DFT (r2SCAN) gives MgScRhPt [P-42m] (remark: doubtful) an energy relative to the F-43m order of -7.390 meV/atom. TM gives SrCaFeGeO6 [P42/mmc] (remark: doubtful: it includes the strain energy of another functional's geometry) an energy relative to the F-43m order of -13.82 meV/atom. BEEF-vdW predicts that PdAgZnAl [P4/nmm] (remark: doubtful: it includes the strain energy of another functional's geometry) has an energy relative to the F-43m order of -17.43 meV/atom. optB86b-vdW predicts that ZrAuIn [P-43m] (remark: doubtful: it includes the strain energy of another functional's geometry) has an energy relative to the F-43m order of 267.5 meV/atom.